Simulation summary

orthorhombic RhPd5Zn6 (#65); r2SCAN meta-GGA; shear modulus: 43.7 GPa; modulus of elasticity: 121 GPa; Poisson coefficient: 0.38; D_calc: 10.3 g cm⁻³; incompressibility K: 166 GPa; universal anisotropy: 8.0
rhombohedral Y3Fe2Ni7 (#166); r2SCAN meta-GGA; shear modulus: 61.7 GPa; modulus of elasticity: 160 GPa; Poisson coefficient: 0.30; D_calc: 7.51 g cm⁻³; incompressibility K: 132 GPa; universal anisotropy: 0.17
monoclinic C8H7NO3S (#11); r2SCAN+rVV10; shear modulus: 4.6 GPa; modulus of elasticity: 12.2 GPa; Poisson coefficient: 0.31; D_calc: 1.62 g cm⁻³; incompressibility K: 10.5 GPa; universal anisotropy: 0.82
cubic LaNi4Sb12 (#204); r2SCAN meta-GGA; shear modulus: 27.3 GPa; modulus of elasticity: 73.4 GPa; Poisson coefficient: 0.35; D_calc: 7.62 g cm⁻³; incompressibility K: 79.0 GPa; universal anisotropy: 0.39
hexagonal ordered Mn2In0.5Al0.5C (#187); r2SCAN meta-GGA; shear modulus: 84.6 GPa; modulus of elasticity: 212 GPa; Poisson coefficient: 0.25; D_calc: 6.61 g cm⁻³; incompressibility K: 143 GPa; universal anisotropy: 0.14
monoclinic Ca3Zn2Si4 (#12); r2SCAN meta-GGA; shear modulus: 49.1 GPa; modulus of elasticity: 118 GPa; Poisson coefficient: 0.20; D_calc: 3.21 g cm⁻³; incompressibility K: 61.0 GPa; universal anisotropy: 0.50
Ca3InBi2N (Immm); r2SCAN+rVV10; shear modulus: 24.3 GPa; modulus of elasticity: 63.0 GPa; Poisson coefficient: 0.30; D_calc: 6.22 g cm⁻³; incompressibility K: 51.6 GPa; universal anisotropy: 2.3
TaSb3O8 (Pc); r2SCAN meta-GGA; shear modulus: 70.1 GPa; modulus of elasticity: 167 GPa; Poisson coefficient: 0.19; D_calc: 7.00 g cm⁻³; incompressibility K: 90.7 GPa; universal anisotropy: 0.56
tetragonal LaVSi (#129); r2SCAN meta-GGA; shear modulus: 29.6 GPa; modulus of elasticity: 75.2 GPa; Poisson coefficient: 0.27; D_calc: 5.53 g cm⁻³; incompressibility K: 48.2 GPa; universal anisotropy: 2.0
orthorhombic Fe2RhPt3 (#65); r2SCAN meta-GGA; shear modulus: 89.9 GPa; modulus of elasticity: 238 GPa; Poisson coefficient: 0.33; D_calc: 15.6 g cm⁻³; incompressibility K: 228 GPa; universal anisotropy: 0.54
cubic VRh3 (#221); r2SCAN meta-GGA; shear modulus: 170 GPa; modulus of elasticity: 425 GPa; Poisson coefficient: 0.25; D_calc: 11.1 g cm⁻³; incompressibility K: 280 GPa; universal anisotropy: 0.36
La3NiPt2Sn3 (P-62m); r2SCAN meta-GGA; shear modulus: 44.0 GPa; modulus of elasticity: 114 GPa; Poisson coefficient: 0.30; D_calc: 9.64 g cm⁻³; incompressibility K: 93.9 GPa; universal anisotropy: 0.10
CsCl-type EuCd; r2SCAN meta-GGA; shear modulus: 21.2 GPa; modulus of elasticity: 52.8 GPa; Poisson coefficient: 0.24; D_calc: 7.36 g cm⁻³; incompressibility K: 34.2 GPa; universal anisotropy: 1.1
orthorhombic ScGaTe3 (#62); r2SCAN+rVV10; shear modulus: 15.9 GPa; modulus of elasticity: 39.9 GPa; Poisson coefficient: 0.25; D_calc: 5.24 g cm⁻³; incompressibility K: 26.2 GPa; universal anisotropy: 0.71
hexagonal NaPt3B (#191); r2SCAN meta-GGA; shear modulus: 41.7 GPa; modulus of elasticity: 116 GPa; Poisson coefficient: 0.39; D_calc: 13.9 g cm⁻³; incompressibility K: 172 GPa; universal anisotropy: 8.1
cubic Ba2YTaS6 (#225); r2SCAN+rVV10; shear modulus: 36.3 GPa; modulus of elasticity: 93.8 GPa; Poisson coefficient: 0.29; D_calc: 4.79 g cm⁻³; incompressibility K: 74.9 GPa; universal anisotropy: 0.92
Y2CuIn8 (P4/mmm); r2SCAN meta-GGA; shear modulus: 23.4 GPa; modulus of elasticity: 62.3 GPa; Poisson coefficient: 0.33; D_calc: 7.40 g cm⁻³; incompressibility K: 62.3 GPa; universal anisotropy: 0.23
cubic MnZn6 (#225); r2SCAN meta-GGA; shear modulus: 46.5 GPa; modulus of elasticity: 117 GPa; Poisson coefficient: 0.26; D_calc: 7.06 g cm⁻³; incompressibility K: 82.7 GPa; universal anisotropy: 0.96
orthorhombic HfNbSb (#62); r2SCAN meta-GGA; shear modulus: 67.5 GPa; modulus of elasticity: 176 GPa; Poisson coefficient: 0.30; D_calc: 10.6 g cm⁻³; incompressibility K: 148 GPa; universal anisotropy: 0.74
tetragonal CoNi9Rh2 (#123); r2SCAN meta-GGA; shear modulus: 102 GPa; modulus of elasticity: 266 GPa; Poisson coefficient: 0.30; D_calc: 9.76 g cm⁻³; incompressibility K: 221 GPa; universal anisotropy: 0.74
tetragonal Nb5Te4 (#87); r2SCAN meta-GGA; shear modulus: 41.1 GPa; modulus of elasticity: 105 GPa; Poisson coefficient: 0.28; D_calc: 8.11 g cm⁻³; incompressibility K: 76.5 GPa; universal anisotropy: 1.3
ScIr4Sn6 (I-42m); r2SCAN meta-GGA; shear modulus: 59.7 GPa; modulus of elasticity: 157 GPa; Poisson coefficient: 0.31; D_calc: 10.9 g cm⁻³; incompressibility K: 140 GPa; universal anisotropy: 0.34
monoclinic LaY2ZrN4 (#10); r2SCAN meta-GGA; shear modulus: 118 GPa; modulus of elasticity: 290 GPa; Poisson coefficient: 0.23; D_calc: 6.51 g cm⁻³; incompressibility K: 177 GPa; universal anisotropy: 0.02
orthorhombic Sr2InN (#63); r2SCAN+rVV10; shear modulus: 26.3 GPa; modulus of elasticity: 64.9 GPa; Poisson coefficient: 0.24; D_calc: 4.92 g cm⁻³; incompressibility K: 40.2 GPa; universal anisotropy: 0.33